a free-standing (001) film of 6 cation layers cut from polar orthorhombic (Pca21) HfO2, polar axis c, 1×2 cell, with 2 × (OH⁻ added on the positive face and H⁺ added on the negative face), doped with 1 Ce for Hf per 52 Å² cell, dopants in the middle layers; r2SCAN+rVV10 (remark: not checked against measurements; includes a lasting rearrangement of the host); mean change on doping in the bond vectors of cation layer 1, counted from the polarization's positive face: 0.01 angstrom; mean change on doping in the bond vectors of cation layer 2, counted from the polarization's positive face: 0.02 angstrom; mean change on doping in the bond vectors of cation layer 3, counted from the polarization's positive face: 0.05 angstrom; mean change on doping in the bond vectors of cation layer 4, counted from the polarization's positive face: 0.19 angstrom; mean change on doping in the bond vectors of cation layer 5, counted from the polarization's positive face: 0.35 angstrom; mean change on doping in the bond vectors of cation layer 6, counted from the polarization's positive face: 0.27 angstrom